Calculated properties

When CCHC(O)CHC* on Rh(211) is calculated with rev-vdW-DF2, the shortest bond from adsorbate C to surface Rh is 2.00 Å, the longest C-C bond length within the adsorbate is 1.51 Å, the C-H bond length within the adsorbate is 1.10 Å and the C-O bond length within the adsorbate is 1.23 Å.
We ran DFT (r2SCAN) on an ordered substitutional alloy with Mg occupying 1/16 of the Si sites in Si (space group Fd-3m, cubic) (neutral Si15Mg cell of symmetry F-43m, in shear on (111) along [11-2], other stresses relaxed) and found that its strain normal to the plane (at 21% shear strain) is 0.0 %, its strain normal to the plane (at 24.5% shear strain) is 0.0 %, its strain normal to the plane (at 28% shear strain) is -0.2 %, its strain normal to the plane (at 31.5% shear strain) is -0.3 %, its strain normal to the plane (at 35% shear strain) is -0.6 % and its strain normal to the plane (at 38.5% shear strain) is -0.9 %.
When an O self-interstitial adjacent to an O self-interstitial in InGaZnO<sub>4</sub> (space group P2/m, monoclinic) (Ga and Zn ordered in rows, charge -2, C1 symmetry, local vibrational mode: the highest of 2, mainly a stretch of O-O) is calculated with PBEsol at r²SCAN's lattice (remark: its lab check passed, but had no case like this; the structure may be metastable in r2SCAN; may depend on the cell's size and k-points), the harmonic wavenumber is 887 cm-1.
When the dissociation of Al(N(CH3)2)Cl2* into AlCl2* and N(CH3)2* on Al-terminated γ-TiAl(110) is calculated with r²SCAN+rVV10//rev-vdW-DF2 (remark: this method puts whole depositions too far uphill; the slab's lower magnetic state isn't used), the reaction energy (each species adsorbed separately) is 0.47 eV.